Simulation summary

Task: estimate the DFT-PBE result for the trigonal Pb4C3Ge (11-20) surface in No. 156 (t_film = 5.9 Å).
Answer: surface energy -0.50 J/m2

Q: What does PET-OMat-S (machine-learned potential) give for the (11-20) surface of MnCoS2 in R-3m (3.4 Å film)?
A: The surface energy is 0.49 J/m2.

Q: What does PET-OMat-S (machine-learned potential) give for the tetragonal intermetallic FeCu4Al5 (101) surface in No. 123 (t_film = 11.5 Å)?
A: The surface energy is 1.57 J/m2.

Q: What does DFT-PBEsol give for the tetragonal intermetallic CoCuAl2 (110) surface in No. 123 (t_film = 6.1 Å)?
A: The surface energy is 1.78 J/m2.

Q: What does DFT (LDA) give for the (100) surface of costibite (cobalt antimony sulfide) (t_film = 9.1 Å)?
A: The surface energy is 1.39 J/m2.

Task: estimate the DFT-PBE result for the (110) surface of tetragonal lanthanum platinum germanide (LaPtGe) in No. 109 (t_film = 7.5 Å) (remark: doubtful: it includes the strain energy of another functional's geometry).
Answer: surface energy 0.99 J/m2

Task: estimate the DFT-PBE result for the (110) surface of AlN in F-43m (4.6 Å film) (remark: doubtful: it includes the strain energy of another functional's geometry).
Answer: surface energy 2.34 J/m2

Task: estimate the DFT-r2SCAN result for the marcasite chromium diantimonide (010) surface (t_film = 10.3 Å) (remark: not the ground state; doubtful: it includes the strain energy of another functional's geometry).
Answer: surface energy 0.79 J/m2

Q: What does PET-OMat-S+D3(BJ) (machine-learned potential) give for the orthorhombic ordered Sr0.5Ca0.5H2 (100) surface in No. 31 (t_film = 7.5 Å)?
A: The surface energy is 0.78 J/m2.

Q: What does SevenNet-0 (machine-learned potential) give for the (101) surface of Pb4SiGe in P4/mmm (12.4 Å film)?
A: The surface energy is 0.25 J/m2.

Q: What does DFT-PBEsol give for the (11-20) surface of trigonal tantalum vanadium carbide (TaVC) in No. 156 (t_film = 4.5 Å)?
A: The surface energy is 3.61 J/m2.

Task: estimate the DFT-PBE result for the tetragonal intermetallic PtAl4 (110) surface in No. 87 (t_film = 4.4 Å) (remark: doubtful: it includes the strain energy of another functional's geometry).
Answer: surface energy 1.13 J/m2